{"formula": "monoclinic La3Zn4Sn2", "sg": "C2/m", "xc": "GGA-PBEsol", "ΔEf [eV per atom]": -0.55}
{"formula": "cubic Sc6In2N", "sg": "Fm-3m", "case": "+1.5% biaxial strain in the (111) plane", "xc": "PET-OMat-S (machine-learned potential)", "E(ε) − E(0) [meV per atom]": 4.915, "direction-averaged in-plane stress σip (positive for tension) [GPa]": 2.475}